Simulation summary

| crystal | system | method | remark | core-level Cu 2p3/2 binding energy (from the Fermi level, calibrated to one measured line) [eV] | core-level Cu 2p3/2 binding-energy shift (relative to the substrate's own line) [eV] | initial-state part of the Cu 2p3/2 shift (relative to the substrate's own line) [eV] | final-state (screening) part of the Cu 2p3/2 shift (relative to the substrate's own line) [eV] |
|---|---|---|---|---|---|---|---|
| clean Cu(100) | surface Cu atom (bonded to 8 Cu, and to O of the adsorbate; 0.1 Å above the adsorbate-free surface's top heavy atom) beside intact adsorbed N2O, at a coverage of 0.99/nm² | r²SCAN ΔSCF on r²SCAN+rVV10 geometries | at best metastable, as a reacted form is lower | 932.30 | -0.50 | -0.51 | 0.01 |